DFT results

sodium tetraselenophosphate (No. 114) by r2SCAN -> density 3.52 g/cm3, ΔE vs. competing phases -23 meV/atom, cohesive energy 3.00 eV atom⁻¹
Re2B3 (R3m) by r2SCAN -> density 13.91 g/cm3, ΔE vs. competing phases 43 meV/atom, cohesive energy 7.11 eV atom⁻¹, total density of states (TDOS) at EF 0.25 per eV per atom
Cs₂KLuCl₆ (No. 225) by r2SCAN+rVV10 -> density 3.49 g/cm3, cohesive energy 4.02 eV atom⁻¹
LaMn₂TeO₆ (No. 1) by r2SCAN -> density 5.90 g/cm3, ΔE vs. competing phases 172 meV/atom, cohesive energy 5.11 eV atom⁻¹
Sr₃H₅ (No. 193) by r2SCAN -> density 3.43 g/cm3, ΔE vs. competing phases 72 meV/atom, cohesive energy 2.68 eV atom⁻¹, total density of states (TDOS) at EF 0.13 per eV per atom
Cs₂AgAuCl₆ (No. 127) by r2SCAN+rVV10 -> density 3.97 g/cm3, ΔE vs. competing phases 93 meV/atom, cohesive energy 2.93 eV atom⁻¹
UNiGe (No. 62) by r2SCAN -> density 11.41 g/cm3, ΔE vs. competing phases -61 meV/atom, cohesive energy 5.19 eV atom⁻¹, total density of states (TDOS) at EF 0.67 per eV per atom
Ag₂CaSiS₄ (No. 121) by r2SCAN+rVV10 -> density 4.13 g/cm3, ΔE vs. competing phases 29 meV/atom, cohesive energy 4.16 eV atom⁻¹